At the SevenNet-0 (machine-learned potential) level, Hg4SSe2Te (space group P3m1, trigonal) (at the lattice parameters of Cd4SSe2Te) (remark: without LO-TO splitting) shows a highest zone-center phonon of 245 cm⁻¹.
At the MACE-MPA-0 (machine-learned potential) level, SnSi4C (space group P3m1, trigonal) (-0.8% (0001) biaxial strain) (remark: doubtful: it relaxed to a cell whose proportions differ from the given one's by over 8%) shows a volume of 18 Å³ per atom.
At the hybrid DFT (HSE06) level, an atomically thin sheet of CrCl3 (biaxially strained in plane by -1.5%) shows a computed band gap of 3.9 eV.
At the DFT-PBEsol level, KTl2Bi (space group Fm-3m) shows a volume of 32 Å³ per atom.
According to SevenNet-l3i5 (machine-learned potential), NbZrO4 (space group Pmn21) (remark: without LO-TO splitting) has a highest zone-center phonon of 667 cm⁻¹.
According to DFT-PBE, HfZrSi2O8 (space group I-4m2) (-1.5% biaxial strain in the (110) plane) has a hole mass (harmonic mean over directions) of 2.156 m_e.
According to PET-MAD-S 1.6 (machine-learned potential), Hf3ZrSe8 (space group P-4m2, tetragonal) (at 12 GPa) has a volume of 22 Å³ per atom.
According to DFT-PBEsol, SnSi2C3 (space group P63mc, hexagonal) has an elastic constant C13 of 61.79 GPa, an elastic constant C33 of 459.8 GPa, an elastic constant C44 of 107.8 GPa, a Poisson's ratio (Hill average) of 0.207, a Vickers hardness (empirical estimate) of 20.19 GPa and a longitudinal speed of sound in a polycrystal of 8.674 km/s.